hafnon (HfSiO₄), In_{Si} defect, 1-in-8 replacement
functional: DFT-r2SCAN
a-axis length: 6.605 Å
unit-cell parameter c: 6.107 Å
⟨d⟩ from the doped site to its 4 NNs: 1.968 Å
relative change in volume per atom: 3.000 %